We ran r2SCAN+D3(BJ) on a neutral tungsten-on-titanium antisite defect (W_Ti) in orthorhombic Ti₂WMoS₈ in Imm2 (cell size N_atoms = 24) (remark: doubtful: the average over energy may be far from the value at the Fermi level itself, and can even change the other way) and found that its electronic DOS in a window of about ±0.4 eV centered on the Fermi energy is 0.315 states/eV per atom.

We ran HSE06+D3(BJ) on Hf2ZrTaS8 in C2/m and found that its electronic DOS in a window of about ±0.4 eV centered on the Fermi energy is 0.276 states/eV per atom.

We ran DFT-PBEsol on Rh2ZnIn2 in P4/mbm and found that its electronic DOS in a window of about ±0.4 eV centered on the Fermi energy is 0.415 states/eV per atom.

We ran r2SCAN+D3(BJ) on tetragonal NbAgIn₂ in P4/mmm and found that its electronic DOS in a window of about ±0.4 eV centered on the Fermi energy is 0.311 states/eV per atom.

We ran hybrid DFT (HSE06) on PtAl3 in Cmcm and found that its electronic DOS in a window of about ±0.4 eV centered on the Fermi energy is 0.231 states/eV per atom.

When a neutral Au vacancy (8-fold site) in Sc4PtAu3 in Pmmm (32-atom cell) is calculated with DFT (r2SCAN), the electronic DOS in a window of about ±0.4 eV centered on the Fermi energy is 0.680 states/eV per atom.

We ran DFT (r2SCAN) on As substituting for Se (next to 1 Mo and 2 Ti) in a sheet of TiMoSe4 (12.5% As) and found that its electronic DOS in a window of about ±0.4 eV centered on the Fermi energy is 0.614 states/eV per atom.

We ran WC on a neutral barium-on-calcium antisite defect (Ba_Ca) in tetragonal Ba₉SrCa₂ in P4/mmm (cell size N_atoms = 24) and found that its electronic DOS in a window of about ±0.4 eV centered on the Fermi energy is 1.075 states/eV per atom.

We ran DFT-PBEsol on tetragonal Ni₂CuAl₄ in I4/mmm and found that its electronic DOS in a window of about ±0.4 eV centered on the Fermi energy is 0.413 states/eV per atom.

When iron incorporated on the iridium sublattice (Fe_Ir) (next to 3 Al and 6 Th) in trigonal ThIrAl in P31m (1/9 substitution) is calculated with r2SCAN+rVV10, the electronic DOS in a window of about ±0.4 eV centered on the Fermi energy is 0.635 states/eV per atom.

When a neutral vacancy on the magnesium sublattice (V_Mg) in cubic MgIrRhAl in F-43m (cell size N_atoms = 32) is calculated with DFT (r2SCAN), the electronic DOS in a window of about ±0.4 eV centered on the Fermi energy is 0.391 states/eV per atom.

When Mg7CuSi4 in Cm (middle pair) is calculated with DFT (r2SCAN), the electronic DOS in a window of about ±0.4 eV centered on the Fermi energy is 0.261 states/eV per atom.